- CaGa2GeO6 (space group R-3): DFT-r2SCAN ΔH_f -2.30 eV/atom
- PdNi2Ag2In (space group P3m1): SevenNet-l3i5 (machine-learned potential) ΔH_f 0.02 eV/atom